DFT results

Ga₃AlO₆ (Cm, no. 8) (-0.75% [001] uniaxial strain) was studied in DFT (PBE), where its longest center-to-vertex distance in the O coordination polyhedron equals 2.094 Å and its strain averaged over the two transverse directions equals 0.228 %.
IrMoO₅ (Amm2, no. 38) (-1.6% (001) biaxial strain) was studied in DFT (PBEsol), where its longest center-to-vertex distance in the O coordination polyhedron equals 2.076 Å and its lattice strain Δd/d0 of the (001) planes equals 0.734 %.
SiO2 (Imma) (+0.8% biaxial strain in the (100) plane) was studied in DFT (PBE), where its longest center-to-vertex distance in the O coordination polyhedron equals 1.630 Å.
Within DFT (PBE), TiSi2O6 (C2) (+1.5% biaxial strain in the (001) plane) is found to have a longest center-to-vertex distance in the O coordination polyhedron of 1.820 Å and a lattice strain Δd/d0 of the (001) planes of -0.560 %.
orthorhombic potassium niobate (-0.75% (100) biaxial strain) was studied in DFT (PBEsol), where its longest center-to-vertex distance in the O coordination polyhedron equals 1.994 Å and its lattice strain Δd/d0 of the (100) planes equals 0.377 %.
Mg₇ZnO₈ (P2/m, no. 10) (-1.5% (010) biaxial strain) was studied in DFT (PBE), where its longest center-to-vertex distance in the O coordination polyhedron equals 2.154 Å and its lattice strain Δd/d0 of the (010) planes equals 0.734 %.
Within DFT (PBE), Si₂CO₆ (C2, no. 5) (-2% [010] uniaxial strain) is found to have a longest center-to-vertex distance in the O coordination polyhedron of 1.622 Å and a strain averaged over the two transverse directions of 0.499 %.
Within DFT (PBE), β-Y2Si2O7 (C2/m) (-0.8% uniaxial strain along [001]) is found to have a longest center-to-vertex distance in the O coordination polyhedron of 1.648 Å and a strain averaged over the two transverse directions of 0.266 %.
Within DFT (PBEsol), HfMoO₅ (C2, no. 5) (at p = 8 GPa) is found to have a longest center-to-vertex distance in the O coordination polyhedron of 2.141 Å and a relative volume change of -6.407 %.
Within DFT (PBEsol), monoclinic rubidium tantalate (C2/m, no. 12) (+1.2% [010] uniaxial strain) is found to have a longest center-to-vertex distance in the O coordination polyhedron of 2.073 Å and a strain averaged over the two transverse directions of -0.373 %.
Within r2SCAN meta-GGA, Pb₃ZrTi₂O₉ (Pmm2, no. 25) (+2% (010) biaxial strain) is found to have a longest center-to-vertex distance in the O coordination polyhedron of 2.107 Å and a lattice strain Δd/d0 of the (010) planes of -1.377 %.
Within DFT (PBEsol), SnSi₂O₆ (C2/c, no. 15) (-0.5% (100) biaxial strain) is found to have a longest center-to-vertex distance in the O coordination polyhedron of 1.680 Å and a lattice strain Δd/d0 of the (100) planes of 0.331 %.
Within DFT-LDA, orthorhombic perovskite barium titanate is found to have a longest center-to-vertex distance in the O coordination polyhedron of 2.093 Å.
Within DFT (PBEsol), SnSiO₄ (P2, no. 3) (-2% (001) biaxial strain) is found to have a longest center-to-vertex distance in the O coordination polyhedron of 1.941 Å and a lattice strain Δd/d0 of the (001) planes of 1.216 %.
Within r2SCAN meta-GGA, WTiO₄ (Cmmm, no. 65) is found to have a longest center-to-vertex distance in the O coordination polyhedron of 2.020 Å.
Within DFT (PBE), monoclinic zirconia (-1.5% (010) biaxial strain) is found to have a longest center-to-vertex distance in the O coordination polyhedron of 2.275 Å and a lattice strain Δd/d0 of the (010) planes of 1.218 %.